Calculated properties

| Crystal | Space group | System | Method | Result |
|---|---|---|---|---|
| Mo2CSi | R-3m | - | LDA | volume 12.5 Å³/atom |
| wurtzite SiGe | P63mc | +2.4% biaxial strain in the (10-10) plane, other dimensions held | Tersoff (force field) | energy relative to the unstrained cell 15.40 meV/atom; mean in-plane stress, positive in tension 4.587 GPa |